Simulation summary

We ran rMS-RPBEl on Al4 Ni7 Pt1 (Pm) (remark: doubtful: it includes the strain energy of another functional's geometry) and found that its formation energy is -0.58 eV per atom.
When Mo4Pd5Pt3 (C2) is calculated with LDA (remark: doubtful: it includes the strain energy of another functional's geometry), the formation energy is -0.26 eV per atom.
We ran SevenNet-l3i5 (machine-learned potential) on Mg1 O6 Rh1 Sr2 (R-3) and found that its formation energy is -1.90 eV per atom.
We ran MACE-MPA-0 (machine-learned potential) on PbMg4SSe4 (R3m) and found that its formation energy is -1.11 eV per atom.
We ran optB88-vdW on S6 Ti1 W2 (P-6m2) (remark: doubtful: it includes the strain energy of another functional's geometry) and found that its formation energy is -1.14 eV per atom.
When Hf2 S8 Ta1 Zr1 (P3m1) is calculated with r²SCAN+rVV10, the formation energy is -1.70 eV per atom.
When Zn2Cd2SSe2Te (Amm2) is calculated with r2SCAN, the formation energy is -0.71 eV per atom.
We ran r2SCAN on Si2GeC3 (Cm) (Cm order with 50% unlike pairs) and found that its formation energy is -0.13 eV per atom.
When K2MgGeS4 (I-42m) is calculated with PBEsol, the formation energy is -1.06 eV per atom.
When Ge7 Se4 Sn1 Te4 (Pm) is calculated with N12 (remark: doubtful: it includes the strain energy of another functional's geometry), the formation energy is -0.14 eV per atom.
We ran optB88-vdW on Pd3 S8 Ta2 (P-3m1) (remark: doubtful: it includes the strain energy of another functional's geometry) and found that its formation energy is -0.79 eV per atom.
We ran r2SCAN on Ag5Ni4 (I4/mmm) and found that its formation energy is 0.11 eV per atom.
When C3 Cd1 Ta4 (P63/mmc) is calculated with PBEsol, the formation energy is -0.56 eV per atom.
When Ag2 Ga1 Ge1 In1 O6 (C2) is calculated with r2SCAN, the formation energy is -1.42 eV per atom.
When Cs2 Hg1 S4 Sn1 (C2) is calculated with rSCAN (remark: doubtful: it includes the strain energy of another functional's geometry), the formation energy is -0.88 eV per atom.
We ran r2SCAN on Ge1 Nb2 Ni2 Si3 (P4mm) and found that its formation energy is -0.17 eV per atom.
When Ag1 Ga2 Li1 Se8 Sn2 (Imm2) is calculated with AM05 (remark: doubtful: it includes the strain energy of another functional's geometry), the formation energy is -0.48 eV per atom.
When Ga3 Nb1 Ti4 (I4/mmm) is calculated with r2SCAN, the formation energy is -0.46 eV per atom.
When Co1 O6 Pd1 Sr1 (P-31m) is calculated with r2SCAN, the formation energy is -1.18 eV per atom.
We ran PET-MAD-S 1.6 (machine-learned potential) on Ge1 K2 Pb1 Sn1 Te4 (Cm) and found that its formation energy is -0.66 eV per atom.
When Hf3 N6 Sc2 Y1 (C2/m) is calculated with PBEsol, the formation energy is -2.06 eV per atom.
When Hf1 Mg1 O6 Pb2 (F-43m) is calculated with RPA@r²SCAN, the formation energy is -1.86 eV per atom.
We ran WC on KAuS2O8 (P-1) (remark: doubtful: it includes the strain energy of another functional's geometry) and found that its formation energy is -1.26 eV per atom.
We ran PET-OMAD-S (machine-learned potential) on Ag1 Li2 P1 (Cmcm) and found that its formation energy is -0.45 eV per atom.
We ran HSE06 on Ca2 La1 Na1 Se4 (Cmmm) and found that its formation energy is -2.08 eV per atom.
When Ag1 Ca1 Mg1 Sr1 (P-1) is calculated with PBEsol, the formation energy is -0.16 eV per atom.
When Ir2 Ni1 Pt1 Si4 (Amm2) is calculated with OFR2 (remark: doubtful: it includes the strain energy of another functional's geometry), the formation energy is -0.51 eV per atom.
When Al1 C2 Si1 W2 (P63/mmc) is calculated with TM, the formation energy is 0.10 eV per atom.
When Ga2 Ge1 O6 Zn1 (P-6m2) is calculated with AM05 (remark: doubtful: it includes the strain energy of another functional's geometry), the formation energy is -1.47 eV per atom.
When MgZn5Se6 (P-62m) is calculated with SG4, the formation energy is -0.56 eV per atom.
When Cu1 Lu1 O2 (R-3m) is calculated with TPSS (remark: doubtful: it includes the strain energy of another functional's geometry), the formation energy is -2.39 eV per atom.
We ran RPA@r²SCAN on Ti2PtAl3 (R-3m) and found that its formation energy is -0.67 eV per atom.